Computed values

silver lanthanum tungstate [I-4]
functional: r²SCAN+rVV10
formation energy: -2.5 eV per atom

Na<sub>3</sub>PS<sub>3</sub> [R3m]
functional: DFT (PBEsol)
formation energy: -0.9 eV per atom

WPtMo2S8 [P-6m2]
functional: BEEF-vdW
formation energy: -0.6 eV per atom

tin disulfide [R-3m]
functional: r²SCAN+D3(BJ)
formation energy: -0.6 eV per atom
experimental value: SnS2 (P-3m1): formation enthalpy -154 kJ/mol, or -0.532 eV/atom (298 K)

ordered RbGaSe<sub>0.5</sub>Te<sub>1.5</sub> [C2]
functional: r2SCAN meta-GGA
formation energy: -0.9 eV per atom

Au<sub>3</sub>Cu [P6<sub>3</sub>/mmc]
functional: HSE06 hybrid DFT
formation energy: 0.0 eV per atom
experimental value: Au3Cu (phase not stated): formation enthalpy -16.1 kJ/mol (298 K)

Mg<sub>2</sub>LaNbO<sub>6</sub> [I4/m]
functional: HSE06 hybrid DFT
formation energy: -2.4 eV per atom

MgCd2O3 [P3m1]
functional: MS-B86bl
formation energy: -1.4 eV per atom

BaLuO<sub>6</sub>Br [P312]
functional: DFT-LDA
remark: doubtful: it includes the strain energy of another functional's geometry
formation energy: -1.9 eV per atom

NaRbTe [P-62m]
functional: DFT (PBEsol)
formation energy: -0.8 eV per atom

ScSnTe [P4/nmm]
functional: r²SCAN+SOC
formation energy: -0.9 eV per atom

MgAgF4 [I4/mcm]
functional: DFT (PBEsol)
formation energy: -2.2 eV per atom

NbZr<sub>2</sub>SiC<sub>4</sub> [P3m1]
functional: TM
remark: doubtful: it includes the strain energy of another functional's geometry
formation energy: 0.0 eV per atom

Li<sub>4</sub>OBr<sub>2</sub> [I4/mmm]
functional: DFT (PBEsol)
formation energy: -1.8 eV per atom

ZrMo<sub>4</sub>VN<sub>6</sub> [R3]
functional: PET-OMat-S (machine-learned potential)
formation energy: -0.6 eV per atom

AlB<sub>2</sub>P<sub>2</sub>Sb [P3m1]
functional: PBEsol+D3(BJ)
formation energy: 0.0 eV per atom